First-principles data

compound	symmetry	theory	remark	energy of mixing from KNbO3 and NaNbO3 in the Pm-3m structure [meV/atom]
KNa3Nb4O12	#229	AM05	doubtful: it includes the strain energy of another functional's geometry	0.888